{"compound": "SiH3N(CH3)2 on Mo(321)", "method": "optB88-vdW//rev-vdW-DF2", "remark": "the same calculation in rev-vdW-DF2 missed its lab check on binding energies; some starts fell apart, so it may be short-lived", "harmonic Gibbs free energy of adsorption at 10 Pa and 200 °C [eV]": -1.39, "harmonic Gibbs free energy of adsorption at 10 Pa and 300 °C [eV]": -1.09, "harmonic Gibbs free energy of adsorption at 10 Pa and 400 °C [eV]": -0.80}
{"compound": "amorphous form of In2O3", "system": "In atom (with a share of the trapped electrons; neighbours O at 2.05, 2.07 and 2.29 Å; nearest metal In at 2.87 Å; 1.62 Å from the defect) at an O vacancy (charge 0; the missing O was bonded to 4 In; nearest metals In at 1.6 Å, In at 1.8 Å, In at 2.2 Å, In at 2.5 Å and In at 3.6 Å)", "method": "HSE06 on r²SCAN geometries", "remark": "such values missed their lab check, which had only other elements; a learned potential made the glass", "¹¹⁵In quadrupolar coupling constant C_Q [MHz]": -406, "electric-field-gradient (EFG) asymmetry η": 0.82}
{"compound": "hexagonal La2O3", "space_group": "P-3m1", "system": "interstitial H, charge +1, Cs symmetry, local vibrational mode: the 3rd highest of 3, a bend or wag of H across its bond to O", "method": "HSE06 at r²SCAN's lattice", "remark": "its lab check passed, but had no case like this; the structure may be metastable in r2SCAN; may lie within the host's longitudinal optical band", "harmonic vibrational frequency [cm^-1]": 618}
{"compound": "β-Si3N4(0001) with 6.0 NH2 and 6.0 NH per nm²", "system": "C atom (in C9H17N2Zr; bonded to 3 H and N; one of 4 alike) of the adsorbed product of the step N-H* + ZrCp(NMe2)3 → N-Zr(C5H5)(NMe2)2* + HNMe2, coverage 0.67 per nm²", "method": "PBEsol ΔSCF on r²SCAN+rVV10 geometries", "remark": "its lab check passed, but had no case like this; the product may have lower forms", "C 1s core-electron binding energy (CEBE) from the adsorbate-free substrate's vacuum level on a scale anchored to one measured line [eV]": 289.71}
{"compound": "the aqueous cleavage of the Si-O bond of Si(OH)3-OSi(OH)3 (a cluster model of SiO2) by water (helped by ethylenediamine)", "system": "3 further explicit waters, etchant at 1 mol/L, an alternative to the lowest path found, associative path", "method": "ωB97M-V/SMD//B3LYP-D4", "remark": "this method missed its lab check", "Δ‡G at 25 °C (greatest increase from the reactants or any preceding local minimum) [kJ mol⁻¹]": 40.2}
{"compound": "periodic bulk crystal of HfF4", "space_group": "C2/c", "system": "etch reaction HfF4(s) + 3 Hhfac(g) → HfF(hfac)3(g) + 3 HF(g)", "method": "RPBE//r²SCAN+rVV10", "remark": "only r2SCAN+rVV10 has a lab check's verdict", "overall ΔE per removed atom [eV]": 1.31}
{"compound": "neutral Cl loss channel in DEA to gaseous InCl2(OH2) leaving InCl(OH2)⁻ as a loosely bound complex", "method": "PBE0-D3(BJ)//ωB97X-D3(BJ)", "remark": "not checked against measurements", "thermochemical threshold at 0 K [eV]": 1.56}
{"compound": "interstitial F at the Σ5 (210)[001] symmetric tilt grain boundary in L12 Al3Sc", "system": "one solute atom per 1.12 nm²", "method": "RPBE", "remark": "not checked against measurements", "change in ideal work of separation per segregant atom, Rice-Wang thermodynamic model, segregant remaining at its as-fractured site (negative if embrittling) [eV]": -0.85}
{"compound": "the reaction Mo((CH3)3CN)(N(CH3)2)2* → Mo((CH3)3CN)(N(CH3)2)* + N(CH3)2* on Si-terminated tetragonal MoSi2(112)", "method": "harmonic transition-state theory on r²SCAN+rVV10//rev-vdW-DF2", "remark": "the same calculation in rev-vdW-DF2 missed its lab check on barriers; the barrier may be too low, as DFT didn't follow the whole path", "log10 of the forward rate coefficient in s⁻¹ at 200 °C": 10.6, "log10 of the forward rate coefficient in s⁻¹ at 300 °C": 11.1, "log10 of the forward rate coefficient in s⁻¹ at 400 °C": 11.5, "300 °C reverse rate constant per site at unit coverages, log10(k/s⁻¹)": 2.5}
{"compound": "the second intermediate in the aqueous cleavage of the Al-O bond of Al(OH)2(H2O)-OSi(OH)3 (a cluster model of a silicate of Al) by H2O2 (keeping its O-O bond)", "system": "3 further explicit waters, etchant at 1 mol/L, a path on which the metal first binds the new group; at this point: with the bond whole and a new group other than water on the metal", "method": "B3LYP-D4/C-PCM", "distance between the central Al and the leaving O [Å]": 1.761}
{"compound": "gas-phase ion-pair formation e⁻ + GaMe(iPr) → GaMe⁺ + iPr⁻ + e⁻", "method": "r²SCAN-D4//ωB97X-D3(BJ)", "remark": "not checked against measurements", "thermochemical threshold at 0 K [eV]": 9.16}
{"compound": "first transition state in the aqueous cleavage of the Si-H bond of Si(SiH3)3-H (a cluster model of silicon) by F⁻ with NH4⁺", "system": "3 further explicit waters, etchant at 1 mol/L, its parts already together, associative path; at this point: Si-F forms", "method": "B3LYP-D4/C-PCM", "distance between the central Si and the leaving H [Å]": 1.485, "magnitude of the imaginary wavenumber [cm^-1]": 105, "length of the forming Si–F bond [Å]": 2.233, "angle between the forming bond and the leaving-group bond [°]": 80}
{"compound": "SiCl3OCH(CH3)2 on the Si-terminated C49-TiSi2(021) surface (a < c < b)", "method": "rev-vdW-DF2", "length of the C–C bond in the adsorbed state [Å]": 1.52, "C–O bond distance in the adsorbate [Å]": 1.47, "O–Si bond distance in the adsorbate [Å]": 1.61, "longest silicon-chlorine bond length in the adsorbate [Å]": 2.06}
{"compound": "TiCl4 adsorbed on bare amorphous HfO2", "system": "coverage 0.84 per nm², intact", "method": "r²SCAN+rVV10", "remark": "partly dissociated, with a bond stretched by over 18%; one small patch, and a learned potential made the glass", "distortion energy of the surface on adsorption [eV]": 2.69, "adsorbate contribution to the deformation energy [eV]": 3.49, "interaction energy of adsorbate and substrate frozen in their adsorbed geometries [eV]": -9.35, "nonlocal dispersion contribution to the adsorption energy [eV]": -0.59, "ΔZPE_ads [eV]": 0.03, "top harmonic vibrational wavenumber of the adsorbate [cm^-1]": 680}
{"compound": "Ni(CH2CHCH2)2* + H* → Ni(CH2CHCH2)* + CH3CHCH2* step on the (111) surface of NiSi with mixed Ni/Si termination", "method": "r²SCAN+rVV10//rev-vdW-DF2", "remark": "the same calculation in rev-vdW-DF2 missed its lab check; a much lower path may exist", "activation barrier from reactants adsorbed at infinite separation [eV]": 1.76}
{"compound": "cation–anion co-doped tetragonal Hf0.5Zr0.5O2 (P42/nmc) with La on 3.12% of cation sites and F on 1.56% of anion sites", "system": "fully relaxed Zr16Hf15LaO63F supercell, one special quasi-random structure", "method": "LDA", "remark": "not checked against measurements", "shortest pseudocubic lattice parameter [Å]": 5.038, "intermediate pseudocubic lattice parameter [Å]": 5.044, "largest of the three pseudocubic cell lengths [Å]": 5.124}